Computed values

According to optB88-vdW on rev-vdW-DF2 geometries, an ordered monolayer of the carboxylic acid C7H6O2 (R-COOH → RCOO* + H*, R = phenyl, H* on a surface anion) on unmodified HfO2(001) in the monoclinic phase (remark: this kind of calculation missed its lab check; at one density or more, includes a rearrangement of the surface) has a molecular surface concentration (2.53 or 3.79, whichever has the lower energy per molecule) of 2.53 molecules/nm².
According to BEEF-vdW on rev-vdW-DF2 geometries, an ordered monolayer of the thiol C10H5F17S (R-SH → RS* + ½ H2, R = 1H,1H,2H,2H-perfluorodecyl) on Cu(100) (clean surface) (remark: this kind of calculation missed its lab check; without the metal adatoms that real thiolates bind) has a most favourable monolayer density in terms of energy per molecule (of 2.25, 2.63 and 3.16) of 3.16 molecules/nm².
According to BEEF-vdW on rev-vdW-DF2 geometries, an ordered monolayer of the thiol C18H38S (R-SH → RS* + H*, R = octadecyl, H* on a surface anion) on pristine anatase TiO2(101) (remark: this kind of calculation missed its lab check; at one density or more, not every molecule is bonded to the surface; at one density or more, protons moved, so the layer isn't quite the equation's product) has a most favourable monolayer density in terms of energy per molecule (of 2.58, 3.45 and 5.17) of 2.58 molecules/nm².
At the optB88-vdW on rev-vdW-DF2 geometries level, an ordered monolayer of the amine C4H11N (R-NH2 → RNH2*, R = butyl) on W(110) (clean surface) (remark: this kind of calculation missed its lab check) shows a most favourable monolayer density in terms of energy per molecule (of 3.54, 4.04 and 4.72) of 3.54 molecules/nm².